First-principles data

Within r2SCAN+D3(BJ)-ATM, the (100) surface of Ca<sub>2</sub>Pd<sub>2</sub>In<sub>3</sub> (#12) (9.5 Å film) is found to have a work function Φ of 3.4 eV.
Within DFT-r2SCAN, P substituting for S (site 3 of 5) in a sheet of Hf3Ti2S10 (1 in 20) (remark: doubtful) is found to have a work function Φ of 6.5 eV.
The (101) surface of Nb<sub>4</sub>NiP (#124) (3.8 Å film) was studied in HISS, where its work function Φ equals 3.9 eV.
Within DFT-PBEsol, the (110) surface of Ce<sub>2</sub>Si<sub>7</sub> (#65) (17.1 Å film) is found to have a work function Φ of 4.3 eV.
The (10-10) surface of Sc2ZnAl3 (P63/mmc) (9.2 Å film) was studied in r2SCAN+rVV10, where its work function Φ equals 3.7 eV.
Within LDA+SOC, the (001) surface of Hf<sub>2</sub>N (#58) (9.6 Å film) is found to have a work function Φ of 3.5 eV.
The (11-20) surface of MgYAu2Zn2 (P-3m1) (4.4 Å film) was studied in HSEsol, where its work function Φ equals 4.1 eV.
Within DFT-HSE06, the (100) surface of In<sub>6</sub>PSb<sub>5</sub> (#12) (12.9 Å film) (remark: doubtful: this k-mesh is coarse for a metal) is found to have a work function Φ of 4.6 eV.
The (0001) surface of MnFe<sub>2</sub>Ni<sub>2</sub> (#166) (4.0 Å film) was studied in DFT (LDA), where its work function Φ equals 4.2 eV.
Within DFT-PBEsol, the (110) surface of Ba<sub>3</sub>O<sub>2</sub> (#109) (5.5 Å film) is found to have a work function Φ of 2.4 eV.
Within DFT-PBEsol, the (100) surface of Co2PtSi2 (P4/mbm) (13.2 Å film) (remark: doubtful: a missing or small moment may come from starting with too little spin, or none) is found to have a work function Φ of 4.9 eV.
The (001) surface of YPdGe<sub>2</sub> (#63) (6.4 Å film) was studied in mBEEF, where its work function Φ equals 4.1 eV.